Simulation summary

Formula & Symmetry & Theory & Remark & Volume [Å³/atom] \\
\hline
Hf-Zr-Ag compound HfZr$_{2}$Ag & P4/mmm & DFT-PBEsol & - & 20.6 \\
Sr$_{2}$NiSeO$_{6}$ & I4/m & SevenNet-0+D3(BJ) (machine-learned potential) & not the ground state & 11.8 \\